Simulation summary

CaMg2S3 in P-3m1, #164, neutral Cu interstitial (Cu_i), 24-atom cell
functional: r²SCAN+D3(BJ)
remark: doubtful
total spin moment ms of the cell: 0.431 μB
largest atomic spin magnetic moment: 0.047 μB

Mg3Cd3Zn2S8 in P-4, neutral Zn vacancy (site 2 of 2), 32-atom cell
functional: DFT (PBEsol)
remark: doubtful: the moment doesn't fit the electron count, so bands are partly filled on this k-mesh
total spin moment ms of the cell: 1.223 μB
largest atomic spin magnetic moment: 0.230 μB

wurtzite MgTe in P63mc, W substituting for Mg, 1 in 36
functional: DFT-LDA
total spin moment ms of the cell: 3.996 μB
largest atomic spin magnetic moment: 2.389 μB

stibnite Sb2S3, Sb-site Ni (Ni_Sb) (5-fold site), 1 in 16
functional: r2SCAN meta-GGA
total spin moment ms of the cell: 1 μB
largest atomic spin magnetic moment: 0.712 μB

NiSe2O5 in C2/c, #15, Ni-site Fe (Fe_Ni), 1 in 4
functional: BEEF-vdW
total spin moment ms of the cell: 2.046 μB
largest atomic spin magnetic moment: 3.610 μB

n = 2 Ruddlesden–Popper Sr3Ti2O7, Sr-site Mo (Mo_Sr) (12-fold site), 16.7% Mo
functional: DFT (PBEsol)
total spin moment ms of the cell: 2 μB

Y2MnZrS6 in R3, #146, neutral S-site vacancy (V_S) (site 2 of 2), 30-atom cell
functional: r2SCAN meta-GGA
remark: doubtful: the moment doesn't fit the electron count, so bands are partly filled on this k-mesh
total spin moment ms of the cell: 14.27 μB
largest atomic spin magnetic moment: 4.411 μB

CaInCl3 in Cmcm, #63, neutral Cl-site vacancy (V_Cl) (site 2 of 2), 30-atom cell
functional: r²SCAN+rVV10
total spin moment ms of the cell: 1 μB
largest atomic spin magnetic moment: 0.143 μB

Ir3Rh2 in I4/mmm, #139, Rh-site Co (Co_Rh), 1 in 10
functional: DFT (PBEsol)
remark: doubtful
total spin moment ms of the cell: 1.74 μB

Ga2S2Te in I41md, Hf substituting for Ga, 1 in 16
functional: TASK
total spin moment ms of the cell: 1.001 μB
largest atomic spin magnetic moment: 0.614 μB

chalcopyrite CuGaTe2, Cu-site Co (Co_Cu), 1 in 8
functional: DFT (PBEsol)
total spin moment ms of the cell: 2 μB
largest atomic spin magnetic moment: 1.477 μB

ordered Rb0.5K1.5CuAs in Pm, #6, neutral Rb-site vacancy (V_Rb), 32-atom cell
functional: r²SCAN+D4
remark: doubtful: the moment doesn't fit the electron count, so bands are partly filled on this k-mesh
total spin moment ms of the cell: 0.500 μB
largest atomic spin magnetic moment: 0.055 μB

BiTeO4 in C2, #5, Bi-site Sn (Sn_Bi) (site 3 of 3), 1 in 4
functional: vdW-DF-cx
total spin moment ms of the cell: 0.997 μB
largest atomic spin magnetic moment: 0.193 μB

Rb2MgMnF6 in P4/mmm, neutral Rb interstitial, 30-atom cell
functional: r2SCAN meta-GGA
remark: not the ground state
total spin moment ms of the cell: 14 μB
largest atomic spin magnetic moment: 4.380 μB

CaV2O5 in Pmmn, Al substituting for V, 1 in 8
functional: DFT (PBEsol)
remark: doubtful
total spin moment ms of the cell: 0.499 μB
largest atomic spin magnetic moment: 0.652 μB

CuSiO3 in Pmma, Sn substituting for Si, 1 in 6
functional: PBEsol+SOC
remark: not the ground state; doubtful: the moment doesn't fit the electron count, so bands are partly filled on this k-mesh
total spin moment ms of the cell: 3.854 μB
largest atomic spin magnetic moment: 0.581 μB
maximum absolute local orbital moment: 0.058 μB

Rb2MnF5 in P4/mmm, #123, Mn-site Ni (Ni_Mn), 1 in 4
functional: rMS-RPBEl
remark: doubtful: the moment doesn't fit the electron count, so bands are partly filled on this k-mesh
total spin moment ms of the cell: 2.4 μB
largest atomic spin magnetic moment: 3.643 μB

ZnBi2MnO6 in R3, #146, neutral O-site vacancy (V_O) (3-fold site), 30-atom cell
functional: r²SCAN+rVV10
total spin moment ms of the cell: 9 μB
largest atomic spin magnetic moment: 3.161 μB

CaY2ZrO6 in R3, #146, Y-site Cd (Cd_Y) (site 2 of 2), 1 in 8
functional: r²SCAN+rVV10
total spin moment ms of the cell: 1 μB
largest atomic spin magnetic moment: 0.195 μB

Ni2SiO4 in Fd-3m, #227, Ni-site Rh (Rh_Ni), 1 in 16
functional: PBEsol+U
total spin moment ms of the cell: 31 μB
largest atomic spin magnetic moment: 1.797 μB

Tl2HSI in P4mm, #99, S-site As (As_S), 1 in 6
functional: TASK
total spin moment ms of the cell: 1.009 μB
largest atomic spin magnetic moment: 0.335 μB

orthorhombic AgAlO2, Ag-site Se (Se_Ag), 1 in 8
functional: r2SCAN meta-GGA
total spin moment ms of the cell: 1 μB
largest atomic spin magnetic moment: 0.364 μB

CdI2-type NiO2, O-site Br (Br_O), 5.56% Br
functional: rev-vdW-DF2
total spin moment ms of the cell: 0.997 μB
largest atomic spin magnetic moment: 0.172 μB

Ni2GeO4 in I41/amd, #141, Ge-site Si (Si_Ge), 1 in 4
functional: r2SCAN meta-GGA
total spin moment ms of the cell: 16 μB
largest atomic spin magnetic moment: 1.660 μB

La2YLuO6 in P21/c, #14, neutral Y-site vacancy (V_Y), 40-atom cell
functional: DFT (PBEsol)
total spin moment ms of the cell: 3 μB
largest atomic spin magnetic moment: 0.297 μB

Ca2NiN2 in I4/mmm, #139, Ni-site Pd (Pd_Ni), 1 in 6
functional: DFT-LDA
remark: doubtful: the moment doesn't fit the electron count, so bands are partly filled on this k-mesh
total spin moment ms of the cell: 2.106 μB
largest atomic spin magnetic moment: 0.853 μB

wolframite-type NiMoO4, Ni-site Nb (Nb_Ni), 1 in 4
functional: DFT (PBEsol)
remark: not the ground state
total spin moment ms of the cell: 3.027 μB
largest atomic spin magnetic moment: 1.206 μB

scheelite-type SrMoO4 in I41/a, #88, Sr-site vanadium, 1 in 8
functional: DFT (PBEsol)
total spin moment ms of the cell: 3 μB

CsAuF4 in C2/m, #12, Au-site Mg (Mg_Au) (site 2 of 2), 1 in 4
functional: DFT (PBEsol)
remark: doubtful: it relaxed to a cell whose proportions differ from the given one's by over 8%
total spin moment ms of the cell: 0.992 μB
largest atomic spin magnetic moment: 0.141 μB

Sr2AlNbO6 in Fm-3m, #225, Al-site Se (Se_Al), 1 in 4
functional: DFT-LDA
remark: doubtful
total spin moment ms of the cell: 0.002 μB
largest atomic spin magnetic moment: 0.001 μB

Sr2Ta2O7 in C2/m, #12, O-site N (N_O) (3-fold site), 1 in 21
functional: r²SCAN+rVV10
total spin moment ms of the cell: 1 μB
largest atomic spin magnetic moment: 0.665 μB

K2TlSbCl6 in R3, #146, neutral K-site vacancy (V_K) (site 2 of 2), 30-atom cell
functional: BLYP
remark: doubtful: the moment doesn't fit the electron count, so bands are partly filled on this k-mesh
total spin moment ms of the cell: 0.726 μB
largest atomic spin magnetic moment: 0.085 μB